Calculated properties

(111)-oriented Si slab with each top Si atom singly terminated by Cl, one impact of a neutral 25 eV Ar atom, impinging along the normal, aimed 0.1 Å from the highest Si, with the line 0.10 Å from an Cl atom 2.1 Å over the top and 0.10 Å from an Si atom in the top level, surface at 0 K, at maximum projectile force
functional: PBEsol on r2SCAN geometries
remark: not checked against measurements; one trajectory, not a mean
potential energy (relative to the slab at rest and the projectile far away): 12.87 eV

wurtzite Al0.67Sc0.33N(0001) capacitor with short-circuited W(110) electrodes, 8 cation planes thick, ordered alloy with zigzag chains of the rarer cation, bcc W strained to fit the film, abrupt single-domain model, with 2/3 N added for each outermost cation at its top interface, polarized toward the top interface
functional: r2SCAN+rVV10
remark: not checked against measurements; includes any change in the interface's reconstruction
energy change from the stoichiometric interface (relative to N2 at 0 K, uncorrected): -2.20 eV per N added

O2Sn [P4_2/mnm], rutile-type, (110)[001] shear, all other stress components relaxed
functional: RPBE
true shear stress (at 1.4% shear strain): 1.13 GPa
true shear stress (at 3.5% shear strain): 2.81 GPa
true shear stress (at 7% shear strain): 5.56 GPa
true shear stress (at 10.5% shear strain): 8.19 GPa
true shear stress (at 14% shear strain): 10.6 GPa
true shear stress (at 17.5% shear strain): 12.7 GPa

zinc-blende GeSi [F-43m], Ta on Si's site
functional: DD-RSH-CAM
zero phonon line (hole capture at charge -1): 0.61 eV
relaxation energy (hole capture at charge -1): 0.10 eV
mean phonon energy (hole capture at charge -1): 30 meV
lower bound on the Huang Rhys factor (hole capture at charge -1): 3.4
classical barrier to nonradiative capture (hole capture at charge -1): 0.65 eV
emission peak if radiative (hole capture at charge -1): 0.51 eV

interstitially incorporated Sn in amorphous Ta2O5, charge state q = +3, lowest-energy site per supercell, averaged over supercells
functional: DFT-r2SCAN
remark: this method missed its lab check; a learned potential made the glass
distance from Sn to its nearest atom: 2.06 Å

amorphous indium gallium zinc oxide with an atomic ratio of In:Ga:Zn = 1:2:1, Zn atom (bonded to 4 O at 1.94 to 2.01 Å), pristine, quenched model 5
functional: LAK on r2SCAN geometries
remark: such values missed their lab check; a learned potential made the glass; the sign means little, as η is near 1
quadrupole coupling C_Q of ⁶⁷Zn: -17.1 MHz

tetragonal O3SrTi, Pt_Ti center, charge -1, spin 1/2, about C1 symmetry, nucleus: Ti with 6 O at 1.79 to 2.03 Å, 3.93 Å from the atom with the most spin
functional: PBEsol on HSE06 geometries
remark: hardly checked against measurements for such a metal; some of the distortion may be the host's own
isotropic ⁴⁷Ti hyperfine coupling a: -8.26 MHz
axial ⁴⁷Ti hyperfine coupling b (A∥ = a + 2b): -2.12 MHz

baddeleyite-type HfO2, (Nb_Hf + Y_Hf) complex, lowest-energy configuration for each charge state
functional: DD-r2SCAN
remark: not checked against measurements
relaxation volume (charge 0): 3.2 Å³
slope of the formation energy with tensile biaxial strain in the (001) plane (charge 0): -54 meV/%
slope of the formation energy with tensile strain under uniaxial stress along [100] (charge 0): -17 meV/%

gaseous NBr, name: nitrogen monobromide
functional: binary-encounter-Bethe (BEB) theory on G0W0 levels//ωB97X-D3(BJ)
remark: not checked against measurements
total electron-impact ionization cross section at 100 eV: 5.44 Å²
total electron-impact ionization cross section at 200 eV: 4.27 Å²
total electron-impact ionization cross section at 500 eV: 2.48 Å²
total electron-impact ionization cross section at 1000 eV: 1.49 Å²

wurtzite-type ZnO(0001) capacitor with N-terminated ZrN(111) electrodes at zero bias, 8 cation planes thick, rock-salt ZrN strained to fit the film, abrupt single-domain model, at the interface that the polarization points away from
functional: r2SCAN+rVV10
remark: not checked against measurements
distance from the film's outermost cations to the electrode's first plane: 2.43 Å
buckling of the electrode's first plane: 0.00 Å
Bader charge of the nearer half of the electrode: 2.20 e/nm²
mean Bader charge of the film's outermost O: -1.22 e
greatest height of the film's O beyond its outermost cations: 0.55 Å

theta-Al2O3 [C2/m], (F_O + Ga_Al) complex, charge 0, spin 1/2, on the Al site with 4 O at a mean 1.77 Å and the O site with 3 Al at a mean 1.83 Å, about Cs symmetry, nucleus: Ga with 3 O at 1.87 to 1.89 Å, part of the defect and with the most spin
functional: DFT-HSE06
remark: this charge is never the stable one
quadrupole coupling eQVzz/h of ⁶⁹Ga: 15.3 MHz
field-gradient asymmetry η: 0.02
net spin on the atom (in its Voronoi cell): 0.454 electrons
net s spin on the atom (in its PAW sphere): 0.259 electrons
net p spin on the atom (in its PAW sphere): 0.108 electrons

AlGaSb2 [P-4m2], Co_Ga center, ordered alloy
functional: r2SCAN+rVV10 with HSE06 band edges
remark: spin-orbit coupling matters here, and is left out; less sure for a partly filled d or f shell; this method missed its lab check
transition level above valence band (0/-1): 0.09 eV
transition level below conduction band (0/-1): 1.00 eV

gas-phase ion-pair formation e⁻ + Mg(EtCp)(NH2) → Mg(EtCp)⁺ + NH2⁻ + e⁻
functional: B2GP-PLYP-D3(BJ)//ωB97X-D3(BJ)
remark: not checked against measurements
thermochemical threshold energy at 0 K: 9.33 eV

AlN, (Hf_Al + Li_Al) complex, charge 0, spin 1/2, about C1 symmetry, nucleus: Hf with 5 N at 1.97 to 2.81 Å, part of the defect, 4.45 Å from the atom with the most spin
functional: r2SCAN on HSE06 geometries
net spin on the atom (in its Voronoi cell): 0.002 electrons

amorphous oxide of In and Ga in the atomic ratio 1:5, O atom (bonded to 1 In and 2 Ga; 2.48 Å from the defect) at an O vacancy holding one H (charge -1; as H on metal; the missing O was bonded to 1 In and 2 Ga; nearest metals Ga at 1.4 Å, Ga at 1.6 Å, In at 2.4 Å, Ga at 2.9 Å and Ga at 3.4 Å)
functional: DFT-r2SCAN
remark: such values missed their lab check; a learned potential made the glass; metals trap two of the electrons, and in HSE06 such forms are almost never as stable as charge +1
quadrupole coupling C_Q of ¹⁷O: 4.77 MHz
field-gradient asymmetry η: 0.61

isolated slab of 4 cation layers cleaved from bulk brookite TiO2 parallel to (111), indexed with a = 9.2 Å, b = 5.4 Å, c = 5.1 Å, coverage of 4 HF per 74 Å² on each surface
functional: PBEsol on r2SCAN+rVV10 geometries
remark: not checked against measurements
surface energy (mean of both faces, relative to the crystal and free HF at 0 K): -0.4 J/m²
energy change from the bare film (per HF taken up, negative if favorable): -1.456 eV